{"formula": "hexagonal MgTi4InN2", "sg": "P-6m2, no. 187", "xc": "rVV10", "density of states within about 0.2 eV of the Fermi level [states/eV per atom]": 0.603}
{"formula": "orthorhombic AgZnCl3", "sg": "Cmc2_1, no. 36", "xc": "r2SCAN+D3(BJ)", "remark": "doubtful", "hole mass (harmonic mean over directions) [m_e]": 2.716}
{"formula": "ZnCdSe2", "sg": "P-4m2", "xc": "vdW-DF-C09", "lowest optical phonon at the zone centre (negative if imaginary) [cm⁻¹]": 32.77}
{"formula": "orthorhombic Sr4InGa5Si2", "sg": "Imm2, no. 44", "xc": "r²SCAN", "formation energy [eV/atom]": -0.54}